Calculated properties

[PET-OMat-S (machine-learned potential)] Sc4CAs2 [I4/mmm]: second-order elastic constant C44 = 30.93 GPa, ν_VRH = 0.275, polycrystalline longitudinal sound velocity = 5.962 km/s, transverse sound velocity v_t of the polycrystalline aggregate = 3.321 km/s, Debye temperature Θ_D from the average sound velocity = 414.0 K
[DFT-LDA] C20H8I2Mn2O8S2 [P-1, triclinic]: V/N = 12.6 Å³/atom
[DFT (PBEsol)] Sc3SbIn2F14 [Imm2, orthorhombic], at 10 GPa: computed band gap = 3.44 eV
[LDA+SOC] SnSe3 [P4/nmm, tetragonal] (remark: doubtful: it relaxed to a cell whose proportions differ from the given one's by over 8%): N(E) within ~0.2 eV of E_F = 0.432 states/eV per atom